When an O atom (bonded to 2 Ga and 1 Zn; 2.84 Å from the defect) at interstitial H (charge -1; as H on metal; nearest metals Zn at 1.6 Å, In at 2.0 Å, Ga at 2.9 Å, Ga at 3.1 Å and In at 3.3 Å) in amorphous InGaZnO4 of low density (5.24 g/cm³) is calculated with LAK on r²SCAN geometries (remark: such values missed their lab check; a learned potential made the glass; usually not the lowest form at this charge), the quadrupole coupling C_Q of ¹⁷O is 4.27 MHz.